CrB-type YSi (Cmcm), -4.5% uniaxial strain along [010] by GGA-PBEsol → average DOS within approximately ±0.2 eV of the Fermi level 0.520 states/eV per atom, mean carrier speed at the Fermi energy 4.404 10⁵ m/s, E_strain 30.48 meV/atom, uniaxial normal stress (compression negative) -10.61 GPa
LiGaGe (F-43m) by LDA → average DOS within approximately ±0.2 eV of the Fermi level 0.030 states/eV per atom
tetragonal Ba2SrZn (P4/mmm, tetragonal) by HSE → average DOS within approximately ±0.2 eV of the Fermi level 1.217 states/eV per atom, mean carrier speed at the Fermi energy 2.147 10⁵ m/s
orthorhombic Cu3Zn5 (Cmmm, orthorhombic), cell parameters taken from Pt3Zn5 by r2SCAN+SOC → average DOS within approximately ±0.2 eV of the Fermi level 0.241 states/eV per atom
tetragonal LuFe2Si2 (I4/mmm, tetragonal) by TM → average DOS within approximately ±0.2 eV of the Fermi level 0.996 states/eV per atom
tetragonal Lu5In (P4/mmm, tetragonal), cell parameters taken from Y5In by HISS → average DOS within approximately ±0.2 eV of the Fermi level 1.145 states/eV per atom
monoclinic Na2NiZnO4 (P2/m, monoclinic), [100] axis strained uniaxially by +2.4% by r2SCAN+rVV10 → average DOS within approximately ±0.2 eV of the Fermi level 0.236 states/eV per atom, E_strain 3.413 meV/atom, uniaxial normal stress (compression negative) 4.590 GPa
hexagonal Ti4AlC2Se (P-6m2, hexagonal), cell parameters taken from Ti4GaC2Se by HSE → average DOS within approximately ±0.2 eV of the Fermi level 0.178 states/eV per atom